Simulation summary

According to GGA-PBEsol, Ba<sub>2</sub>ZrTiO<sub>6</sub> (space group P4/mmm, tetragonal) ((2,2) superlattice) (remark: doubtful) has a harmonic mean of the directional hole effective masses of 1.748 m0.
According to r²SCAN, TaNbW<sub>2</sub>Ge<sub>2</sub>Si<sub>6</sub> (space group Pc, monoclinic) ((2,2) superlattice) has a volume per atom of 14 A^3/atom.
At the LDA level, a sheet of CoO2 shows a magnetic moment per atom of 0.3 Bohr magnetons per atom.
According to GGA-PBE, CsKPtC2 (space group P2/m) (1 + 1 superlattice) has a harmonic mean of the directional hole effective masses of 0.426 m0.
At the GGA-PBEsol level, TaSbNb<sub>2</sub>C<sub>2</sub>S<sub>2</sub> (space group Pmm2, orthorhombic) ((1,1) superlattice) shows a DOS near E<sub>F</sub> (about ±0.4 eV) of 0.311 states/eV per atom.
At the GLLB-SC level, a sheet of PbSe (two layers, turned 180°, Pb over Pb) shows a calculated band gap of 0.7 eV.
When La (Fm-3m) is measured, the density is 6.19 g/cm³ (β, fcc) and a = 5.307 Å (β (fcc), 99.6% pure). At the GGA-PBEsol level, fcc La (space group Fm-3m) shows a ρ of 6.761 g/cm^3, a mean nearest-neighbour (NN) spacing of 3.640 Å, a cell parameter a of 5.148 Å and a mean separation ⟨d⟩ between lanthanum and its 12 closest neighbors of 3.640 Å.
At the GGA-PBEsol level, Ca<sub>3</sub>La<sub>3</sub>Pb<sub>2</sub> (space group R-3m, rhombohedral) ((2,2) superlattice) shows a DOS near E<sub>F</sub> (about ±0.4 eV) of 0.836 states/eV per atom.
According to PET-OMat-S (machine-learned potential), PdNiTe<sub>2</sub>Se<sub>2</sub> (space group P2/m, monoclinic) ((1,1) superlattice) has a volume per atom of 22 A^3/atom.
According to GGA-PBE, half-Heusler TiNiGe (space group F-43m) has an effective mass of electrons of 0.96 m0.
At the HSE06@PBE level, Cd<sub>2</sub>Zn<sub>2</sub>Se<sub>2</sub>TeS (space group P3m1, trigonal) ((1,1) superlattice) shows a calculated band gap of 1.2 eV.
According to HSE06@PBE, a nanosheet of InGaS<sub>2</sub> (untwisted bilayer, S facing a hollow of the other layer) (remark: doubtful) has a VBM depth below vacuum of 6.9 eV.